Computed values

r2SCAN predicts that Mn2O3 (R-3) has a theoretical band gap of 0.0 eV. Experimentally, Mn2O3 (ζ, perovskite, P-1) has a band gap of 0.45 eV (direct). HSE06+D3(BJ) predicts that C3H5NO2 (P-1) has a theoretical band gap of 7.1 eV. optB86b-vdW predicts that AuTa4C2As (P-6m2) has a theoretical band gap of 0.0 eV. vdW-DF-cx gives HfOI2 (R3m) a theoretical band gap of 1.1 eV.